Simulation summary

monolayer of MoS2, then modified (S replaced by 2 O: 8.6 per nm²), recoil ejection of MoO from the surface, E$_{kick}$ = 11.96 eV away from the surface along its normal, on MoO as a whole incl. bridging ligands, single run, 3 Mo-S, 3 Mo-O and 1 O-Mo anchoring bonds, Mo 3.35 Å below the topmost atom, 1.40 nm² cell, 0 K, fragment tracked as kicked atoms with attached ligands, dissociated ones removed | r2SCAN molecular dynamics | kinetic energy of the departing fragment along the normal (at 13.24 fs) 9.60 eV | kinetic energy of the departing fragment along the normal (at 24.29 fs) 7.87 eV | kinetic energy of the departing fragment along the normal (at 39.13 fs) 6.79 eV | kinetic energy of the departing fragment along the normal (at 55.26 fs) 5.18 eV | kinetic energy of the departing fragment along the normal (at 71.91 fs) 3.63 eV | kinetic energy of the departing fragment along the normal (at 95.89 fs) 2.25 eV